Within DD-RSH-CAM, Mg_{i} in H10Mg3Rb4 (space group Cmce, #64) (remark: further charges may be stable) is found to have a (+2/+1) thermodynamic transition level above the valence band edge of 4.00 eV, a (+2/+1) thermodynamic transition level below the conduction band edge of 2.06 eV, a (+1/0) thermodynamic transition level above the valence band edge of 4.02 eV and a (+1/0) thermodynamic transition level below the conduction band edge of 2.04 eV.